Calculated properties

With HSE06@PBE, we obtain for the (100) surface of tetragonal Bi₂OSe₂ (P4/nmm) (8.1 Å film) a computed E_gap of 1.35 eV.
With r2SCAN, we obtain for the point defect F(O) in tetragonal MnIn₂O₄ (manganese indium oxide) (I4₁/amd) (1 in 16) an a of 6.431 Å, a lattice parameter c of 9.086 Å, a ⟨d_NN⟩ (dopant site, 4-fold coordination) of 2.339 Å and a relative change in mean atomic volume of 1.998 %.